DFT results

ωB97M-V/SMD//B3LYP-D4 gives the aqueous cleavage of the Si-C bond of Si(OH)2F-CH3 (a cluster model of a low-k organosilicate) by water (helped by ethylenediamine) (3 further explicit waters, etchant at 1 mol/L, associative path) (remark: this method missed its lab check) a Gibbs energy barrier at 25 °C (largest rise from the reactants or any minimum reached first) of 132.0 kJ/mol, a log10 of the Eyring rate per bond in s⁻¹ (25 °C, 1 mol/L of etchant) of -10.3 and a log10 of the second-order Eyring rate constant per bond in L mol⁻¹ s⁻¹ (25 °C, dilute limit) of -10.3.
DFT (r2SCAN) predicts that an N dangling bond (backed by two Si) with added H near the interface of Si3N4 on the polar faces of Al0.25Ga0.75N (1.8 Å into the amorphous Si3N4 from interface 2, the N face, (000-1), of Al0.25Ga0.75N against Si3N4) (remark: one site in one model; a lower structure may be missing; not checked against measurements) has a binding energy (positive if bound) relative to a free H atom (charge 0 before and after) of 4.66 eV, a binding energy (positive if bound) relative to a free H atom (Fermi level at the VBM of Al0.25Ga0.75N) of 4.66 eV, a binding energy (positive if bound) relative to a free H atom (Fermi level at mid-gap of Al0.25Ga0.75N) of 4.34 eV and a binding energy (positive if bound) relative to a free H atom (Fermi level at the CBM of Al0.25Ga0.75N) of 2.89 eV.
r2SCAN-D4//ωB97X-D3(BJ) (ωB97X-V for some structures) gives the gas-phase protolysis WCl6 + CH3SH → W(CH3S)Cl5 + HCl (remark: the same calculation in ωB97M-V missed its lab check on activation energies) an activation enthalpy at 298 K (from separated reactants, singlet path) of 77.9 kJ/mol.
LDA on PBEsol geometries gives W randomly substituted for Rh in RhAl in Pm-3m (6.1 per 100 lattice sites, or 12% of the Rh sites) a density of states at the Fermi level of 0.29 states/(eV atom).
rev-vdW-DF2 gives H2O2* → OOH* + H* on Mo(110) precovered with 3.6 PF3/nm² (1.12 nm² cell) (remark: this method missed its lab check on clean surfaces' barriers; only an estimate, as no saddle converged; a reactant or product has no intact minimum; the clean surface's value is doubtful) an energy of the transition state less that on the clean surface, both relative to the gas of -0.14 eV.
hybrid DFT (HSE06) gives a C–P defect pair (C_N–P_Si) in sinoite (Si2N2O) (charge -1, spin 1/2, about C1 symmetry, nucleus: Si with 1 O at 1.63 Å and 3 N at 1.73 to 1.75 Å, 2.99 Å from the atom with the most spin) (remark: this charge is never the stable one; the isotropic part lacks core polarization) an isotropic ²⁹Si hyperfine coupling a of 6.89 MHz and an axial ²⁹Si hyperfine coupling b (A∥ = a + 2b) of -1.12 MHz.
PBEsol ΔSCF on r2SCAN geometries gives vanadium (V, which isn't a vacancy) on Si's site next to interstitial H in 4H-SiC in P63mc (4H polytype, charge +2, on the Si site with 4 C at 1.88 to 1.89 Å, atom: C with 1 H at 1.09 Å and 3 Si at 1.87 Å, 1.1 Å from the defect) (remark: such values missed their lab check; it made C-H's shift too negative) a core-level C 1s binding-energy shift (relative to the same site in the perfect crystal) of 0.88 eV and a core-level C 1s binding-energy shift (relative to the mean over C's sites in the perfect crystal) of 0.91 eV.
r2SCAN+rVV10 predicts that the etch step CF3I(g) → CF3 (on 2 Mg and 1 O) + I (on 2 Mg), with the surface's Mg-O parted (CF3I breaking its C-I bond) on bare MgO(100) (1.41 nm² cell) has a I-C distance at the transition state (a bond that the reaction breaks) of 2.76 Å and a lower bound on the transition state's imaginary frequency of 267 cm-1.